Task: estimate the r2SCAN+rVV10 result for Li2ZnGeSe2S2 (Pmn21).
Answer: formation energy -0.96 eV/atom